{"formula": "amorphous In-Ga-O with In:Ga = 3:1", "case": "O atom (bonded to 4 In; 3.24 Å from the defect) at interstitial H (charge -1; as H on metal; nearest metals In at 1.8 Å, In at 1.9 Å, In at 3.0 Å, In at 3.1 Å and In at 3.1 Å)", "xc": "HSE06 on r2SCAN geometries", "remark": "such values missed their lab check; a learned potential made the glass; usually not the lowest form at this charge", "quadrupole coupling C_Q of ¹⁷O [MHz]": -1.59}
{"formula": "(111) face of bare silver", "case": "ordered monolayer of the sulfonic acid C10H5F17O3S (R-SO3H → RSO3* + ½ H2, R = 1H,1H,2H,2H-perfluorodecyl), coverage 2.32 molecules nm⁻², 1 per surface cell", "xc": "BEEF-vdW on rev-vdW-DF2 geometries", "remark": "not checked against measurements", "reaction energy per molecule (from the uncoated surface and the gas, negative if favourable) [eV]": -1.36, "work function of the uncoated surface [eV]": 4.65}
{"formula": "O vacancy–H complex in the interface region of Al2O3 on 4H-SiC(0001)", "case": "depth 0.8 Å in a-Al2O3 from interface 1, on Si-face 4H-SiC (0001)", "xc": "HSE06", "remark": "one site in one model; the passivant doesn't stay bonded at the defect", "net spin moment (charge state +2) [μB]": 1, "length of the H atom's shortest bond, to O (charge state +2) [Å]": 0.973, "intrinsic atomic orbital (IAO) charge of the H atom (charge state +2) [e]": 0.41, "largest Hirshfeld spin of one atom, on Si (charge state +2) [μB]": 0.49}
{"formula": "beta-Ga2O3", "sg": "C2/m, No. 12", "case": "vacancy–beryllium complex (V_{O}–Be_{Ga}), charge 0, spin 1/2, on the Ga site with 4 O at a mean 1.84 Å and the O site with 3 Ga at a mean 1.91 Å, about Cs symmetry, nucleus: Ga with 4 O at 1.83 to 1.88 Å, 3.42 Å from the atom with the most spin", "xc": "PBEsol on HSE06 geometries", "remark": "this charge is never the stable one", "quadrupole coupling eQVzz/h of ⁶⁹Ga [MHz]": 17.2, "net spin on the atom (in its Voronoi cell) [electrons]": 0.016}
{"formula": "clean (110) surface of molybdenum", "case": "band of the symmetric Mo-C stretch of C bonded to three Mo, O and Ru (mixed with the skeletal bend at C bonded to three Mo, O and Ru; symmetric Ru-C stretch of C bonded to three Mo, O and Ru; the higher in wavenumber of 2 such; one mode per cell) at the reacting site after the step Ru(dmbd)(CO)3 → Ru(dmbd)(CO)2* + CO* (dmbd = 2,3-dimethylbutadiene), 1.1 nm² per periodic cell", "xc": "PBEsol", "remark": "the product may have lower forms", "mean length of the stretching bonds [Å]": 2.196}
{"formula": "gas-phase dissociative ionization e⁻ + Co(acac)(CO) → Co(acac)⁺ + CO + 2 e⁻", "case": "acac: acetylacetonato", "xc": "ωB97M-V//ωB97X-D3(BJ)", "remark": "not checked against measurements", "thermochemical threshold energy at 0 K [eV]": 8.20}
{"formula": "H2O on Si-terminated TaSi2(10-12) with 11.8 O atoms per nm² preadsorbed", "case": "slab cell with a surface area of 1.53 nm²", "xc": "optB88-vdW//rev-vdW-DF2", "remark": "the same calculation in rev-vdW-DF2 missed its lab check on clean surfaces; the surface itself rearranges; the layer rearranges into a lower form than its reference", "adsorption energy (negative if bound) [eV]": -0.90, "change in adsorption energy from the clean surface (positive if weaker) [eV]": -0.47}
{"formula": "diffusion of the Al self-interstitial along the (10-14) twin boundary in corundum Al2O3", "case": "charge state +3", "xc": "PBEsol", "remark": "the same calculation in r2SCAN missed its lab check; no finite-size charge correction; the two grains differ in potential", "migration barrier (along [-12-10]) [eV]": 2.30, "migration barrier (along [-2021]) [eV]": 1.87, "migration barrier in the easiest direction minus the bulk's [eV]": 0.52}
{"formula": "Pt(001)/P4mm-BaTiO3(001)/Pt(001) junction in short circuit", "case": "17 cation planes thick, ending in BaO, fcc Pt strained to fit the film, abrupt single-domain model, with Ca in place of all the outermost cations at its top interface, polarized away from the top interface, reached by spontaneous reversal from the opposite polarity", "xc": "RPBE on r2SCAN+rVV10 geometries", "remark": "not checked against measurements", "shift of the top interface's electron barrier from the stoichiometric interface's (with the stoichiometric capacitor polarized the opposite way) [eV]": -0.09}
{"formula": "the reaction CH2C* → CH2* + C* on Si/Ti-terminated Ti5Si3(0001)", "xc": "r2SCAN+rVV10//rev-vdW-DF2", "remark": "not checked against measurements; run without spin, with rev-vdW-DF2's change with spin added; the program warned about an electronic state; an adsorbed atom has sunk below the surface", "reaction energy (each species adsorbed separately) [eV]": -2.66}
{"formula": "amorphous Ga-Zn oxide (Ga:Zn = 1:2)", "case": "Zn atom (bonded to 4 O at 1.92 to 1.96 Å), defect-free, quenched sample 3", "xc": "HSE06 on r2SCAN geometries", "remark": "such values missed their lab check; a learned potential made the glass", "quadrupole coupling C_Q of ⁶⁷Zn [MHz]": 20.8}
{"formula": "gas-phase silylation Sc(Me-amd)Cp2 + SiH4 → Sc(Me-amd)(SiH3)Cp + CpH", "case": "Me-amd: N,N'-dimethylacetamidinate", "xc": "r2SCAN-D4//ωB97X-D3(BJ)", "remark": "not checked against measurements; the saddle lies below the separated products", "activation enthalpy at 298 K (from separated reactants, singlet path) [kJ/mol]": 155.9}
{"formula": "monoclinic-phase (001) HfO2 on top of a-SiO2", "case": "O atom (bonded to 1 Si at 1.59 Å and 1 Hf at 1.98 Å with an angle of 144°; 4.5 Å from the defect's centre; 1.3 Å into the amorphous SiO2 from the interface) at an O vacancy (charge 0; 0.6 Å into the amorphous SiO2 from the interface) in a stack", "xc": "HSE06 ΔSCF", "remark": "atoms' shifts narrowly missed their lab check; one small model of the interface; includes this model's interface dipole", "core-level O 1s binding-energy shift (relative to the mean line inside the monoclinic HfO2 without the defect) [eV]": -0.13}
{"formula": "H_i in low-density a-InGaZnO4 (ρ = 5.53 g/cm³)", "case": "mean of the samples", "xc": "r2SCAN + transition-state theory", "remark": "a learned potential made the glass; the activation energy is too high, to judge by measurements", "log10 of the defect's diffusivity in cm²/s (charge +1, at 100 °C)": -18.2, "log10 of the defect's diffusivity in cm²/s (charge +1, at 200 °C)": -14.8, "log10 of the defect's diffusivity in cm²/s (charge +1, at 300 °C)": -12.5}
{"formula": "rutile (TiO2)", "case": "technetium replacing titanium, Q = +1, S = 1, ~C2", "xc": "r2SCAN on HSE06 geometries", "net spin on all the O atoms [electrons]": 0.36, "net spin on all the Tc atoms [electrons]": 1.49, "net spin on all the Ti atoms [electrons]": 0.15}
{"formula": "reactant complex (RC) for the ligand-exchange reaction Al(C2H5)3 + SiCl(CH3)3 → Al(C2H5)2Cl + Si(CH2CH3)(CH3)3 in the gas phase", "case": "S = 0", "xc": "ωB97X-D3(BJ)", "Al-C distance (bond that the reaction breaks) [Å]": 1.97, "Al-C Mayer bond order (bond that the reaction breaks)": 1.01, "Si-Cl distance (bond that the reaction breaks) [Å]": 2.12, "Si-Cl Mayer bond order (bond that the reaction breaks)": 0.91, "Al-Cl distance (bond that the reaction forms) [Å]": 2.56, "Al-Cl Mayer bond order (bond that the reaction forms)": 0.31}
{"formula": "amorphous phase of HfAl2O5", "case": "reaction Hf-O + NH3 → Hf-NH2 + H-O of one molecule with one Hf-O bond, one reaction site selected for a low transition state, bond length 3.89 Å, 6 O on the attacked Hf, 1 Al and 2 Hf on the leaving O, angles to that bond at O of 64°, 67° and 134°", "xc": "rev-vdW-DF2 on r2SCAN+rVV10 geometries", "remark": "barely checked against measurements; a learned potential made the glass; other bonds change too; probably about 0.2 eV too low, to judge by coupled cluster on molecules; the search is unsure in glasses with a metal; the attacked bond doesn't fully break; a higher saddle may lie on the way", "activation barrier (from the molecule's lowest state beside the bond) [eV]": 0.48}
{"formula": "4H-SiC", "sg": "P63mc", "case": "Cl on C's site next to interstitial F, 4H polytype, charge -1, spin 1/2, on the hexagonal site of C, about C1 symmetry, nucleus: Cl with 3 Si at 2.03 to 2.53 Å and 1 F at 2.20 Å, part of the defect, 2.53 Å from the atom with the most spin", "xc": "r2SCAN on HSE06 geometries", "remark": "the sign means little, as η is near 1", "quadrupole coupling eQVzz/h of ³⁵Cl [MHz]": 14.5}
{"formula": "GaN", "case": "vacancy–manganese complex (V_{Ga}–Mn_{Ga}), charge 0, spin 5/2, about Cs symmetry, nucleus: Ga with 4 N at 1.95 Å, 3.19 Å from the atom with the most spin, mean of 2 alike", "xc": "HSE06", "remark": "may be spin-contaminated; the isotropic part lacks core polarization", "isotropic ⁶⁹Ga hyperfine coupling a [MHz]": 8.78, "axial ⁶⁹Ga hyperfine coupling b (A∥ = a + 2b) [MHz]": 0.61}
{"formula": "(0001) surface of β-Si3N4 covered with NH2 (6.0 nm⁻²) and NH (6.0 nm⁻²)", "case": "reaction N-SiH2(NEt2)* + N2H4 → N-SiH2(NHNH2)* + HNEt2 (co-reactant's ligand exchange; following N-H* + SiH2(NEt2)2 → N-SiH2(NEt2)* + HNEt2; the grafted Si is bonded to one NH of the surface), A_cell = 1.50 nm²", "xc": "r2SCAN+rVV10", "highest occupied level of the slab (before the step, relative to vacuum) [eV]": -4.36, "lowest unoccupied level of the slab (before the step, relative to vacuum) [eV]": -0.57, "change in the cell's outward dipole (at the transition state, from the surface before the step) [e Å]": -0.01}
{"formula": "additional silicon atom in the amorphous W50Si20N30 matrix", "case": "seeded in the largest open-volume sites and relaxed, site-averaged", "xc": "r²SCAN", "remark": "a learned potential made the glass", "Bader charge of Si (at the easiest hop's saddle) [e]": 0.64, "Bader volume of Si (at the easiest hop's saddle) [Å³]": 11.6, "magnetic moment of Si (at the easiest hop's saddle) [μB]": 0, "distance from Si to its nearest atom (at the easiest hop's saddle) [Å]": 2.08}
{"formula": "bilayer of GaSe-type GaInTe2 (Te-In-Ga-Te from the bottom) on GaSe-type GaInTe2 (Te-Ga-In-Te from the bottom) sliding from AbbA BccB to AbbA CaaC stacking", "case": "stacking notation starts at the bottom, capitals mark anions", "xc": "LDA", "remark": "the same calculation in r2SCAN+rVV10 missed its lab check", "width of a shear domain wall (Frenkel-Kontorova model) [nm]": 3.38}
{"formula": "Cu", "sg": "Fm-3m, No. 225", "case": "ordered S-for-Cu substitution (1 per 16 Cu sites), Cu15S (neutral, Im-3m), loaded in tension along [110] with the transverse and shear stresses relaxed", "xc": "PBEsol", "remark": "not checked against measurements; earlier instabilities weren't tested", "ideal tensile strength (first peak of the true stress) [GPa]": 4.48, "engineering tensile strain at the peak stress [%]": 7.5, "change in the ideal tensile strength from the pure host's [%]": -21.0}
{"formula": "initially bare TiN(100), after adding 8.4 O per nm²", "case": "one impact of a neutral 25 eV Ar atom, incident along the normal, on a line that passes 1.91 Å from O 0.2 Å above the top and 0.89 Å from N 2.0 Å below the top, slab at 0 K, at the moment of the greatest force on the projectile", "xc": "PBEsol on r2SCAN geometries", "remark": "not checked against measurements; one trajectory, not a mean", "potential energy (relative to the slab at rest and the projectile far away) [eV]": 13.59}
{"formula": "adsorption of O3 on GaAs(100)-(2×2) with As–As dimers, each bonded to one H", "case": "molecular adsorption, coverage 0.78 nm⁻²", "xc": "r2SCAN+rVV10", "remark": "not checked against measurements; at best metastable, as a reacted form is lower in r2SCAN+rVV10; a bond of the surface opens", "adsorption energy (negative if bound) [eV]": -2.43}
{"formula": "amorphous In-Ga oxide (In:Ga = 1:1)", "case": "Ga atom (neighbours O at 1.84 and 1.92 Å; H at 1.63 Å; nearest metal In at 2.88 Å; 1.63 Å from the defect) with the most spin in its sphere at an O vacancy holding one H (charge 0; as H on metal; the missing O was bonded to 3 In and 1 Ga; nearest metals Ga at 1.7 Å, In at 2.2 Å, In at 2.7 Å, In at 2.8 Å and Ga at 3.5 Å)", "xc": "HSE06 on r2SCAN geometries", "remark": "not checked against measurements; a learned potential made the glass; this method's Ga and In couplings were 30 to 70% too small in two measured radicals; the isotropic part lacks core polarization; this form is never the stable one in HSE06", "isotropic ⁶⁹Ga hyperfine coupling [MHz]": 2201, "principal ⁶⁹Ga hyperfine value (smallest in size) [MHz]": 2120, "principal ⁶⁹Ga hyperfine value (middle in size) [MHz]": 2127, "principal ⁶⁹Ga hyperfine value (largest in size) [MHz]": 2358}
{"formula": "the reaction AlH(CH3)2* → Al(CH3)2* + H* on Al/Ni-terminated NiAl(110) precovered with 3.2 CH2CHCH2 per nm²", "case": "0.94 nm² cell", "xc": "optB88-vdW//rev-vdW-DF2", "remark": "the same calculation in rev-vdW-DF2 missed its lab check on clean surfaces' barriers; the layer rearranges into a lower form than its reference", "reverse activation barrier from the separately adsorbed products [eV]": 0.30}
{"formula": "bulk ZnO (P63mc) in which molybdenum occupies 6.25% of the zinc positions (impurity density 2.6×10²¹ cm⁻³)", "case": "periodic array of neutral dopants, undoped r2SCAN lattice, site symmetry m, no SOC", "xc": "LAK on r2SCAN geometries", "remark": "the same calculation in HSE06 missed its lab check; another form is close in energy, and other methods may prefer it", "computed change in the band gap (undoped host with as many electrons in jellium) [eV]": -0.026, "rise of the absorption edge (undoped host with as many electrons in jellium) [eV]": 1.948, "optical effective mass (undoped host with as many electrons in jellium) [m_e]": 0.579, "unscreened plasma energy (undoped host with as many electrons in jellium) [eV]": 2.51}
{"formula": "HfZrO4", "sg": "Pc, No. 7", "case": "sulfur replacing oxygen, at an O site coordinated by 2 Hf and 2 Zr (mean distance 2.19 Å), magnetic moment 1 μB in charge state +5 and 0 μB in charge state +4, metastable configuration in charge state +5", "xc": "HISS", "remark": "it has rearranged away from the named sites; one charge is never the lowest (negative U); an unsure charge correction; a lower structure may be missing", "mass-weighted displacement ΔQ between the charge states (+5/+4) [amu^½ Å]": 2.95, "largest displacement of an atom between the charge states (+5/+4) [Å]": 0.19}
{"formula": "gaseous 1,3-C4F6", "case": "name: hexafluoro-1,3-butadiene", "xc": "binary-encounter-Bethe (BEB) theory on G0W0 levels//ωB97X-D3(BJ)", "remark": "not checked against measurements", "total electron-impact ionization cross section at 12 eV [Å²]": 0.194, "total electron-impact ionization cross section at 15 eV [Å²]": 0.648, "total electron-impact ionization cross section at 20 eV [Å²]": 2.06, "total electron-impact ionization cross section at 30 eV [Å²]": 5.93, "total electron-impact ionization cross section at 50 eV [Å²]": 10.4, "total electron-impact ionization cross section at 70 eV [Å²]": 12.3}
{"formula": "Re", "sg": "P63/mmc, No. 194", "case": "suspended (10-10)-oriented film, 0.72 nm in thickness,, 6 atomic layers thick, Re termination on both sides, each cut 0.80 Å above the adjacent plane, at 300 K, current ∥ [1-210], atomic-sphere projection", "xc": "r²SCAN", "share of the ballistic conductance (layer 1 from the top) [%]": 19.8, "share of the ballistic conductance (layer 2 from the top) [%]": 15.2, "share of the ballistic conductance (layer 3 from the top) [%]": 15.0}
{"formula": "wurtzite InN", "sg": "P63mc", "case": "interstitial Fe, charge +2, 4 unpaired electrons, no free-carrier scattering, 1e20 defects/cm³, averaged over directions", "xc": "r2SCAN + T-matrix and Boltzmann transport", "remark": "this method missed its lab check on dopants that give free carriers; the defect's scattering is probably a little low; leaves out scattering by the defect's spin or reorientation", "reduction of the lattice thermal conductivity at 300 K [%]": 56, "added thermal resistivity at 300 K [m K/kW]": 11}